Compound	Symmetry	Functional	States at the Fermi level [per eV per atom]
Sc$_6$AsSe$_3$S$_2$	C2/m	DFT-r2SCAN	0.47
AgAu2Zn6	C2/m	DFT-r2SCAN	0.22
SrZn2Ge2	P4/nmm	DFT-r2SCAN	0.22
CuPtNi$_2$	Cmmm	DFT-r2SCAN	0.85
Fe4RhIr3	Pmmm	DFT-r2SCAN	0.25
HfZr2Pd4P4	Pm	DFT-r2SCAN	0.10
Ni$_2$TeO$_6$	P4$_2$/mnm	r2SCAN+U	0.17
Pt$_5$Mg$_2$Ge	Pbam	DFT-r2SCAN	0.12
Mn4GeSe8	R-3m	DFT-r2SCAN	0.38
DyPd2Ge2	I4/mmm, no. 139	DFT-r2SCAN	0.46
AlAg$_2$SrSe$_4$	I222	r2SCAN+rVV10	0.34
Pt7Cu3	C2/m	DFT-r2SCAN	0.73
CaLi$_2$	Fd$\bar{3}$m	DFT-r2SCAN	0.72
InAu$_2$Lu$_2$	P4/mbm	DFT-r2SCAN	0.47
Al$_4$Ag$_4$Ca	I4/m	DFT-r2SCAN	0.18
Hf6Ge2B	P-62m	DFT-r2SCAN	0.41
Cu$_{10}$Ge$_3$	P6$_3$/m	DFT-r2SCAN	0.21
V4Mn3Ir	Pmmm	DFT-r2SCAN	0.65
Mo$_2$Ti$_4$C$_3$S$_3$	C2/c	DFT-r2SCAN	0.32
BiBa$_2$Sb$_2$	Immm	r2SCAN+rVV10	0.43
Mn$_2$WTi	Fm$\bar{3}$m	DFT-r2SCAN	0.25
Mn$_{12}$O$_5$F$_{19}$	P1	r2SCAN+U	0.22
Cd$_3$FeY$_{10}$	P6$_3$/mmc	DFT-r2SCAN	0.79
TiCoCuIn	F-43m	DFT-r2SCAN	0.44